Formula; Space group; Case; Method; Result
Co1 Ru3 Sc2; R-3m; Ni substituting for Co (NiCo), 1 out of 4; DFT-HSE06; "density of states N(E) averaged over approximately EF ± 0.4 eV 0.463 states/eV per atom; spin polarization near the Fermi level -14.63 %; total magnetic moment per cell 2.039 μ_B; maximum site-projected spin moment 1.890 μ_B"
ordered Al0.75Ga0.25Sb; P-43m; -; DFT-r2SCAN; "empirical-model Hv 4.930 GPa; longitudinal acoustic velocity (polycrystalline average) 4.682 km s⁻¹; transverse sound velocity vt of the polycrystalline aggregate 2.693 km s⁻¹; Debye temperature from elastic wave velocities 288.5 K"
Cu1 Ni1 Zr4; I422; Ta substituting for Zr (TaZr), 1 out of 16; DFT-PBEsol; substitution energy 0.44 eV
InGa2Te3; C2/m; sheet, 2 layers; OFR2; CBM depth below vacuum 3.66 eV